Calculated properties

r²SCAN+SOC predicts that an orthorhombic CuZrHfSi4(001) slab [Cmcm] (9.1 Å film) has a work function φ of 4.42 eV.
vdW-DF2 predicts that a neutral Te vacancy (site 2 of 2) in In5Te6 [C2/m] (33-atom cell) has an average DOS within approximately ±0.4 eV of the Fermi level of 0.308 states/eV per atom.
r²SCAN gives a (100) film of IrCu (about 11 Å thick ({111} on the underlying cubic axes), with Ag for the outermost Cu) a work function φ of 5.17 eV.
HSE06+D3 gives monoclinic BiSbSe2Te [P21/m] an average spacing between adjacent layers of 10.04 angstrom.
SevenNet-l3i5 (machine-learned potential) predicts that tetragonal Zn2HfSc [P4/mmm] has a heat of formation of -0.30 eV atom⁻¹.
r²SCAN predicts that a neutral vacant Pd site (Va_Pd) (11-fold site) in hexagonal Pd6BaSi4 [P-6m2] (33-atom cell, from the pure elements) has a formation energy of 2.00 eV.
PBEsol predicts that neutral interstitial Cl (Cl_i) in rhombohedral TlK2SbCl6 [R3] (30-atom cell, from the pure elements) has a formation energy of 0.02 eV.
LDA gives substitutional Sn on the Ga site (Sn_Ga) (next to 8 Ga, 2 Mg and 2 Zn) in tetragonal Ga6ZnMg [P4/mmm] (1 in 24) an average DOS within approximately ±0.4 eV of the Fermi level of 0.350 states/eV per atom.